DFT results

1. Al4AsBSb4 in R3m, #160: r2SCAN atomic volume 26.5 A^3/atom
2. AlF6RbSn in P1, #1: PBEsol atomic volume 15.9 A^3/atom
3. HfMo2Si6 in C222, #21: PBEsol atomic volume 14.0 A^3/atom
4. NiAuPb2 in P-3m1, -1.2% biaxial strain in the (10-10) plane: LDA atomic volume 20.5 A^3/atom
5. Ba3Hf2O7 in I4/mmm, #139: PET-OMat-S (machine-learned potential) atomic volume 16.2 A^3/atom
6. PdPt5Cu2 in I4/mmm: r2SCAN atomic volume 14.4 A^3/atom
7. Nb2Ta in C2/m, #12, ε_[100] = +1.5%, uniaxial: PBEsol (remark: doubtful: it relaxed to a cell whose proportions differ from the given one's by over 8%) atomic volume 17.6 A^3/atom
8. Ga4Sr3 in Immm, #71: WC atomic volume 28.0 A^3/atom